First-principles data

calcium iridium hydride (Ca2IrH5) (No. 107); PBEsol; CBM effective mass 0.62 m0
RaGaO6I (No. 149); PBEsol; CBM effective mass 0.49 m0
indium aluminum arsenide (In5Al2As7) (No. 160); r2SCAN; CBM effective mass 0.04 m0
Au3TaS3Te (No. 160); PBEsol; CBM effective mass 0.23 m0